As measured, Ti (phase not stated) has a mean surface energy of 1.69 J/m² (at the melting point). When the (110) surface of cubic Ti (titanium) (space group Fm-3m) (8.6 Å thick film) is calculated with PET-OMat-S (machine-learned potential), the surface energy γ is 1.78 J/m2. When the (10-10) surface of GaN (gallium mononitride) (8.4 Å thick film) is calculated with Stillinger-Weber (force field), the surface energy γ is 2.09 J/m2. We ran DFT (PBE) on the (001) surface of orthorhombic AlW2 (space group Fmmm) (6.5 Å thick film) (remark: doubtful: it includes the strain energy of another functional's geometry) and found that its surface energy γ is 3.52 J/m2. In the lab, Co (Fm-3m) shows a mean surface energy of 1.95 J/m² (solid at melting point). When the (001) surface of cubic Co (cobalt metal) (space group Fd-3m) (6.0 Å thick film) is calculated with EAM (force field), the surface energy γ is 2.79 J/m2.